Calculated properties

Crystal	Symmetry	Theory	Result
Ru5Ir	P-62m, No. 189	r²SCAN	R(450 nm) 73 %; R(550 nm) 71 %; R(633 nm) 68 %; R(650 nm) 67 %
ordered LaSe0.75S0.25	Pm-3m, No. 221	r2SCAN+rVV10	mean atomic volume 27.4 Å3/atom
CaNiPdP2	I-4m2	r²SCAN	bare Drude plasma energy 4.78 eV; minimum unscreened ħω_p over polarizations 4.27 eV; lowest volume plasmon energy Ep 16.10 eV; αs (opaque sample) 51 %; visible light transmittance of a 10 nm film 42 %; width of the photon-energy range with hyperbolic dispersion 0.00 eV
C8H18O12U	P-1, No. 2	r2SCAN+rVV10	average Bader volume per U atom 14.5 Å^3; average Bader volume per H atom 4.7 Å^3; average Bader volume per C atom 7.7 Å^3; average Bader volume per O atom 16.1 Å^3
Cs2TlInBr6	Fm-3m, No. 225	r2SCAN+rVV10	calculated lowest direct bandgap including spin-orbit interaction 2.56 eV
LaCoO3	C2/c, No. 15	r2SCAN+U	electron effective mass at 20° from the normal to the ab plane 0.82 mₑ; me* (20° from [100]) 1.5 mₑ; conduction-band effective mass along b 2.4 mₑ
ThAl4C4	I4/m, No. 87	r2SCAN with spin–orbit coupling	spin-orbit split-off energy 0.17 eV; energy separation of the spin-split valence bands 0.00 meV; coefficient α of the SOC-induced valence-band spin splitting 0.00 eV Å; conduction-band spin splitting Δc 0.00 meV; conduction-band spin-splitting coefficient α 0.00 eV Å
CaNp(PO4)2	C2, No. 5	r2SCAN shifted to the HSE06 gap	long-wavelength refractive index 1.77; high-frequency dielectric constant 3.12; optical constant n at 589 nm 1.79; Δn(λ → ∞) 0.058; birefringence at 589 nm 0.059; Abbe's number 39